DFT results

ordered In₁.₅Al₁.₅NSb₂ (space group #156); PET-MAD-S 1.6 (machine-learned potential); B0: 59 GPa
NbW₃Te₈ (space group #25); optB88-vdW; formation enthalpy: -0.15 eV per atom
Li3PS4 (space group I-42m), -2% uniaxial strain along [110]; PBEsol; mean transverse strain ε_trans: 0.764 %
ordered In₀.₄Ga₀.₆N (space group #5), -1% strain applied along the [010] axis; PET-MAD-S 1.6+D3(BJ) (machine-learned potential); atomic volume: 12.8 Å^3/atom